With r2SCAN, we obtain for the molybdenum manganese boride Mo3MnB4 [Pmm2] a bare Drude plasma energy of 4.61 eV, a minimum unscreened ħω_p over polarizations of 4.09 eV, a localized surface plasmon resonance quality factor −ε1/ε2 at 633 nm of 0.05, a total solar absorptance of an opaque surface of 39 %, a light transmittance τv of a 10 nm layer of 20 % and a width of the hyperbolic region of 0.00 eV.